single B_Al defect 2.9 Å beneath the Al-terminated NiAl(100) surface by rev-vdW-DF2 (remark: this method missed its lab check on pure metals) -> segregation energy (from the like site 5.7 Å deep, negative if this site is favored) -0.15 eV
ZrSi2 [Cmcm], Cd migration by the vacancy mechanism, on Si's site, paired with a vacancy of Si, axes c < a < b by PBEsol on r2SCAN geometries (remark: not checked against measurements; activation energies built on it missed their lab check) -> migration barrier (within the (010) plane) 1.12 eV, upper bound on the migration barrier (in all three dimensions) 2.32 eV, top of the highest hop in which the guest moves (above the lowest guest-vacancy pair) 0.72 eV
gaseous Ni(SiHCl2)(dmap), dmap: 1-dimethylamino-2-propoxide by PBE0-D3(BJ)//ωB97X-D3(BJ) (remark: a ground state's spin is unsure) -> energy of the singlet relative to the triplet 19.0 kJ/mol
theta-alumina, pair made of an oxygen vacancy and oxygen-site nitrogen (VO–NO), charge 0, spin 1/2, on the O site with 3 Al at a mean 1.83 Å and the O site with 4 Al at a mean 1.93 Å, about Cs symmetry, nucleus: Al with 3 O at 1.75 to 1.78 Å, with the most spin by r2SCAN on HSE06 geometries (remark: this charge is never the stable one; the isotropic part lacks core polarization) -> isotropic ²⁷Al hyperfine coupling a 607 MHz, axial ²⁷Al hyperfine coupling b (A∥ = a + 2b) 32.7 MHz
gas-phase dissociative electron attachment e⁻ + Ni(OH)(dmamp) → Ni(OH)⁻ + dmamp, dmamp: 1-dimethylamino-2-methyl-2-propoxo by PBE0-D3(BJ)//ωB97X-D3(BJ) (remark: not checked against measurements; a ground state's spin is unsure) -> thermochemical threshold energy at 0 K 3.23 eV
tetragonal strontium titanate, titanium-site technetium (TcTi), charge +2, spin 1/2, about C1 symmetry, nucleus: O with 1 Tc at 1.88 Å, 1 Ti at 2.10 Å and 2 Sr at 2.75 to 2.76 Å, 1.88 Å from the atom with the most spin by r2SCAN on HSE06 geometries (remark: some of the distortion may be the host's own) -> net spin on the atom (in its Voronoi cell) 0.094 electrons
Ru(10-10) with a terrace F density of 1.1 per nm², etch step *RuO + *F → RuOF(g) (the Ru is an adatom, and takes F from the terrace), 0.92 nm² cell by RPBE//r2SCAN+rVV10 (remark: not checked against measurements; its electronic state is in doubt; r2SCAN+rVV10's magnetism here may be an artefact; the product is barely a minimum) -> reverse barrier (from the adsorbed products) -0.04 eV
pristine (110) surface of rutile SnO$_{2}$, ordered monolayer of the phosphonic acid C4H11O3P (R-PO(OH)2 → RPO3H* + H*, R = butyl, H* on a surface anion), 4.66 molecules per nm², 2 per cell by optB88-vdW on rev-vdW-DF2 geometries (remark: this kind of calculation missed its lab check; sensitive to the slab's thickness; such changes were mostly too negative; not every molecule is bonded to the surface; protons moved, so the layer isn't quite the equation's product) -> change in work function on coating (the step in the vacuum level, with no band bending) -2.17 eV
gas-phase dissociation MnCp(CO)2(PH3)⁺ → MnCp(CO)(PH3)⁺ + CO by ωB97M-V//ωB97X-D3(BJ) (remark: not checked against measurements; far from the other functionals; the double hybrid and the other functionals disagree; a ground state's spin is unsure) -> dissociation energy at 0 K 0.85 eV
ZrO$_{2}$:Mg (Pca2₁, 6.25% cation-site substitution, 3.12% of O sites vacant for charge balance), (111) film at 0% biaxial strain, one quasi-random Zr30Mg2O62 cell, uniform polarization reversal through the tetragonal structure by DFT-r2SCAN (remark: the same calculation in r2SCAN+rVV10 missed its lab check; the tetragonal structure is distorted; real films switch at far lower fields) -> intrinsic coercive field from the path's steepest slope (forward) 6.1 MV/cm, intrinsic coercive field from the path's steepest slope (backward) 5.3 MV/cm
the reaction Ni(tmeda)Cl* → Ni(tmeda)* + Cl* on Si-terminated NiSi2(111), tmeda: tetramethylethylenediamine by optB88-vdW//rev-vdW-DF2 (remark: the same calculation in rev-vdW-DF2 missed its lab check) -> activation barrier from the adsorbed reactant 0.26 eV
R3m phase of InGaZnO$_{4}$ with lead impurities occupying 6.25% of the zinc lattice sites (7.7×10²⁰ per cm³), crystal with Ga and Zn in separate layers, periodic array of neutral dopants, at the undoped r2SCAN lattice, site symmetry m, no spin-orbit coupling by DFT-r2SCAN (remark: not checked against measurements; one dopant per cell can't show mixed charge states) -> number of free carriers per dopant in the host's bands 0.00
a CuInP2S6-type monolayer of CuInP2Se6, at -1% biaxial strain, relaxed from a polar start, dipole pointing up by DFT (LDA) (remark: not checked against measurements) -> computed band gap 0.99 eV
Zr at the coincidence interface of Rh(111) with Si-terminated 3C-SiC(111), one solute atom per 0.75 nm², matched at 4:3 surface cells, rotated by 30°, SiC strained by 0.7% and 0.7% by DFT-r2SCAN (remark: this method missed its lab check; an idealized interface, with no sites tried inside the SiC; the conductor would break within itself first) -> Rice-Wang change in the work of separation per solute atom (negative if embrittling) (solute on the Rh fracture surface) -0.11 eV, change in the work of separation per area (solute on the Rh fracture surface) -0.02 J/m²
amorphous SiO$_{2}$ with a surface OH density of 4.1 nm⁻², band of the Si-O stretch of OH bonded to Hf and Si (one mode per cell) at the reacting site after the step (O)2HfCl2* + H2O → (O)2HfCl(OH)* + HCl (earlier: HfCl4 binds at O-H and loses Cl as HCl, then the grafted group loses Cl as HCl to another O-H), 1.5 nm² cell by r2SCAN+rVV10 (remark: one small patch, and a learned potential made the glass; the product may have lower forms) -> mean length of the stretching bonds 1.679 Å, Cartesian force constant between the bond's two atoms (along the bond) 18.1 eV/Å²
gas-phase conversion of MoH$_{2}$Cl$_{3}$ to MoH$_{3}$Cl$_{2}$ via protonolysis by H$_{2}$ with release of HCl by PW6B95-D3(BJ)//ωB97X-D3(BJ) (remark: the same calculation in ωB97M-V missed its lab check on transition metals' reaction enthalpies) -> reaction enthalpy at 298 K 94.6 kJ/mol
amorphous gallium zinc oxide with an atomic Ga:Zn ratio of 2:1, O atom (bonded to 4 Zn; 3.15 Å from the defect) at interstitial H (charge +1; as a hydroxyl; nearest metals Ga at 2.3 Å, Zn at 2.6 Å, Zn at 2.6 Å, Ga at 3.1 Å and Zn at 3.1 Å) by HSE06 on r2SCAN geometries (remark: such values missed their lab check; a learned potential made the glass; the sign means little, as η is near 1) -> quadrupole coupling C_Q of ¹⁷O 1.94 MHz
ordered Hf$_{0.5}$Zr$_{0.5}$O$_{2}$ [Pc], pair made of a hydrogen interstitial and zirconium-site yttrium (H$_{\mathrm{i}}$–Y$_{\mathrm{Zr}}$), polar orthorhombic phase, Hf and Zr in alternate (001) planes, charge -1, spin 1/2, about C1 symmetry, nucleus: Zr with 7 O at 2.04 to 2.31 Å, 3.55 Å from the atom with the most spin by DFT-HSE06 (remark: hardly checked against measurements for such a metal; this charge is never the stable one; much of the isotropic part may be the PAW potential's error; the isotropic part is numerically unsure by about 3 MHz; the orbital term is left out, and may be large; the isotropic part lacks core polarization) -> isotropic ⁹¹Zr hyperfine coupling a -10.5 MHz
cubic yttrium oxide [Ia-3], yttrium-site nickel (NiY), on the Y site with 6 O neighbours at a mean 2.28 Å, net spin 2 μB at charge -1 and 1 μB at charge -2, in a metastable form at charge -1 by DD-r2SCAN (remark: such values missed their lab check) -> relaxation energy (charge -1, from the geometry of charge -2) 1.74 eV
SrTiO$_{3}$ in the cubic Pm-3m structure with 1.23% of the O atoms replaced by H (6.2×10²⁰ cm⁻³), periodic array of neutral dopants, at the undoped r2SCAN lattice, no spin-orbit coupling by LAK on r2SCAN geometries (remark: the same calculation in HSE06 missed its lab check) -> optical effective mass (undoped host with as many electrons in rigid bands) 0.748 m_e, unscreened plasma energy (undoped host with as many electrons in rigid bands) 1.07 eV
amorphous In-Ga-Zn oxide (In:Ga:Zn = 3:1:2), Zn atom (bonded to 5 O; 3.51 Å from the defect) at an O vacancy with one H 2.8 Å away (charge -1; as H on metal; the missing O was bonded to 1 In, 1 Ga and 2 Zn; the metals nearest to the vacant site are Ga at 1.5 Å, In at 1.8 Å, Zn at 2.7 Å, Zn at 2.9 Å and Zn at 3.0 Å) by HSE06 on r2SCAN geometries (remark: such values missed their lab check; a learned potential made the glass; it may ionize in a larger cell; metals trap two of the electrons, and in HSE06 such forms are almost never as stable as charge +1) -> quadrupole coupling C_Q of ⁶⁷Zn -20.6 MHz
TiO$_{2}$(101) (anatase, clean surface), surface Ti atom (bonded to 5 O, and to O of the adsorbate; 0.6 Å below the adsorbate-free surface's top heavy atom) beside intact adsorbed AlMe2(OiPr), coverage 0.86 per nm² by HSE06 ΔSCF on r2SCAN+rVV10 geometries (remark: its lab check passed, but had no case like this; less sure, as electrons probably drifted into a level that the hole pulls down; less sure for a transition metal in a compound) -> core-level Ti 2p3/2 binding-energy shift (relative to the substrate's own line) -0.01 eV
baddeleyite-type hafnium oxide, pair made of a copper interstitial and hafnium-site tin (Cu$_{\mathrm{i}}$–Sn$_{\mathrm{Hf}}$), in its lowest form at each charge by DFT-HSE06 (remark: the supercell may bias an open shell's anisotropy; not checked against measurements) -> change in formation energy at a hydrostatic volume change of -1.5% (charge +2, Fermi level at the valence band top) 125 meV, change in formation energy at a hydrostatic volume change of +1.5% (charge +2, Fermi level at the valence band top) -157 meV, change in formation energy at -2% biaxial strain in the (001) plane (charge +2, Fermi level at the valence band top) 134 meV, change in formation energy at +2% biaxial strain in the (001) plane (charge +2, Fermi level at the valence band top) -225 meV, change in formation energy at -1% strain under uniaxial stress along [100] (charge +2, Fermi level at the valence band top) 27 meV, change in formation energy at +1% strain under uniaxial stress along [100] (charge +2, Fermi level at the valence band top) -32 meV
bilayer of ZrSSe (Se-Zr-S from the bottom) on SnSe$_{2}$ in AbC AcB stacking, sites lettered from the bottom, anions in capitals, strained to a common lattice by rev-vdW-DF2 (remark: not checked against measurements) -> electrostatic potential step (vacuum above minus below) 110.4 mV, interlayer shear mode of rigid layers 12.8 cm-1, interlayer breathing mode of rigid layers 30.8 cm-1
gaseous B(NH3), name: ammineboron by binary-encounter-Bethe (BEB) theory on G0W0 levels//ωB97X-D3(BJ) (remark: not checked against measurements) -> electron energy at the peak of the ionization cross section 58 eV
ZnSe (F-43m) at a substitutional P doping level of 6.9×10²⁰ cm⁻³ (Se-site dopant fraction x = 3.12%), periodic array of neutral dopants, at the undoped r2SCAN lattice, no spin-orbit coupling by LAK on r2SCAN geometries (remark: the same calculation in HSE06 missed its lab check) -> rise of the absorption edge 0.194 eV, optical effective mass of the holes 0.740 m_e, unscreened plasma energy 1.13 eV
oxygen vacancy (V_O) close to the interface between amorphous HfO$_{2}$ and amorphous Al$_{2}$O$_{3}$, 3.0 Å into the amorphous HfO2 from interface 1, at a site bonded to 3 Hf by DFT-HSE06 (remark: one site in one model) -> net spin moment (charge state 0) 0.00 μB, shortest distance across the vacancy, Hf-Hf (charge state 0) 3.17 Å
AlN(0001) with 75% F coverage relative to the top-layer Al sites, surface Al atom (bonded to 3 N, and to Cl of the adsorbate; 1.9 Å below the adsorbate-free surface's top heavy atom) beside reacted SiH2Cl2 (split into ClH2Si (on Al and F) and Cl (on Al)), coverage 1.00 per nm² by r2SCAN on r2SCAN+rVV10 geometries (remark: the slab has an unscreened polarization field; other products may be lower) -> Bader charge of Al (ground state) 2.39 e, Bader charge of Al (with the core hole, counting its charge) 2.61 e
(0001) face of wurtzite-structure ZnO after hydroxylation, carrying 5.6 OH bridges per nm², surface Zn atom (bonded to 3 O, and to Cl of the adsorbate; 1.3 Å below the adsorbate-free surface's top heavy atom; one of 2 alike) beside reacted TaCl5 (split into Cl4Ta (on O and Zn) and Cl (on Zn)), coverage 0.92 per nm² by r2SCAN ΔSCF on r2SCAN+rVV10 geometries (remark: its lab check passed, but had no case like this; the slab has an unscreened polarization field; the slab's own field lowers the top's lines by roughly 0.2 eV against the substrate's; other products may be lower) -> core-level Zn 2p3/2 binding-energy shift (relative to the substrate's own line) 0.27 eV, initial-state part of the Zn 2p3/2 shift (relative to the substrate's own line) 0.25 eV
amorphous InGaZnO4 (cooled at 3 K/ps), O atom (of those within 4 Å) whose 1s level changes most at an O vacancy holding one H (charge -1; with two electrons trapped on metals) by r2SCAN ΔSCF (remark: not checked against measurements; a learned potential made the glass; without the cell's charged background, about 0.2 eV higher per unit of positive charge; some sites may ionize in a larger cell; some sites include a lasting rearrangement of the glass; most sites are probably less stable than at charge +1) -> core-level O 1s binding-energy shift (relative to its element's mean in the defect-free film, mean over the 6 sites where it's bonded to 1 In, 1 Ga and 1 Zn) -0.48 eV
amorphous Ta3N5, one Ar atom, at one cell's bottleneck, in a ring of 5 Ta and 5 N atoms, centred 1.78 Å from the nearest atom of the undisturbed glass, closest contact Ar to N 2.44 Å by r2SCAN on r2SCAN+rVV10 geometries (remark: not checked against measurements; a learned potential made the glass; bonds of the glass change; a lower path may be missing) -> barrier to permeation (highest point of the easiest path through the glass, relative to the free gas) 6.05 eV
V_As+F near the interface of Al$_{2}$O$_{3}$ and As-terminated GaAs(001), 0.7 Å into the GaAs from interface 1, the upper As-terminated (001) face of GaAs against Al2O3 by DFT-HSE06 (remark: one site in one model; one charge is only metastable; its depth differs with its charge; this method missed its lab check) -> transition level above valence band of GaAs (+2/0) -0.20 eV, transition level above valence band of GaAs (+1/0) -0.98 eV